Calculated properties

According to PBE0@PBE, the (100) surface of HfO2 (P42/nmc) (8.9 Å film) has a calculated energy gap of 5.64 eV. Experimentally, bulk HfO2 (monoclinic, P21/c) has a band gap of 5.7 eV. According to PET-OMat-S (machine-learned potential), RhMo (P-6m2) has a formation energy of -0.10 eV/atom. At the DFT (PBE) level, SnSiO4 (P21/c) shows a directional harmonic mean hole mass ⟨1/mh*⟩⁻¹ of 1.595 m0. According to SCAN, the neutral point defect V(Ni) in rutile NiF2 (P42/mnm) (24-atom supercell) has a total spin magnetic moment of the cell of 0.000 Bohr magnetons and a maximum spin magnetic moment on a single atom of 1.886 Bohr magnetons.